| formula | space group | system | theory | remark | result |
|---|---|---|---|---|---|
| fluorite-type cobalt disilicide | - | (001) in-plane biaxial strain of -1.5% | DFT (LDA) | without LO-TO splitting | ω_max(Γ) 365 cm^-1 |
| MgCd2GeO4 | Amm2 | on the lattice of MgCd2SnO4 | DFT (LDA) | - | calculated band gap 0.4 eV |